Crystal; Symmetry; Theory; Volume-specific absorption cross-section σ_abs/V of a small sphere in H₂O (400–700 nm) [μm²/μm³]; Volume-specific absorption cross-section σ_abs/V of a small sphere in H₂O (700–1350 nm) [μm²/μm³]
Ca2PtZn6; P-3m1, No. 164; r²SCAN; 19; 3.6